| Crystal | Space group | System | Theory | E_vac − E_F [eV] |
|---|---|---|---|---|
| C4Sc2Zr3 | C2/m, #12 | (001) surface, 14.1 Å slab | r2SCAN+SOC | 2.50 |